| formula | space group | case | theory | remark | result | experiment |
|---|---|---|---|---|---|---|
| Al₂Ga₂O₈Si | C2/m | Sn substituting for Ga, site fraction 1/4 | PET-MAD-S 1.6 (machine-learned potential) | - | substitutional energy 3.52 eV | - |
| PdPtSi₂ | P2₁/m | (010) surface plane, t_film = 3.6 Å | rev-vdW-DF2 | - | calculated E_gap 0.00 eV | - |
| NiTe (nickel(II) telluride) | R3̄m | nanosheet, layer count 3 | LDA | - | cleavage energy 0.64 J m⁻² | - |
| SnSiC2 | I-42d | (110) surface, 8.4 Å film | rev-vdW-DF2 | - | valence band maximum below the vacuum level 5.28 eV | - |
| ordered AlP₀.₅As₀.₅ | R3m | neutral Al vacancy (next to 1 As and 3 P), supercell size: 28 atoms | GGA-PBEsol | doubtful: the moment doesn't fit the electron count, so bands are partly filled on this k-mesh | net spin magnetic moment per cell 1.667 μB; maximum site-projected spin moment 0.117 μB | - |
| Al₂C₄Mo₃Ti₃ | P3m1 | - | GGA-PBE | - | lattice parameter a 3.024 Å; lattice constant c 18.66 Å | - |
| Hg (mercury) | P6/mmm | (112̄0) surface plane, t_film = 11.2 Å | GGA-PBE | - | vacuum work function 4.05 eV | Hg (solid, R-3m): work function = 4.46 eV (polycrystal, 173 K, photoemission) |
| Ge2TiSiN4O2 | P1 | C substituting for N (site 2 of 4), 12.5% C | GGA-PBEsol | - | lattice parameter a 5.217 Å; unit-cell edge length b 5.531 Å; lattice constant c 5.533 Å; doped-site bond distance d_avg, averaged over the 3 nearest neighbours 1.911 Å; per-atom volume change ΔV/V_0 1.510 % | - |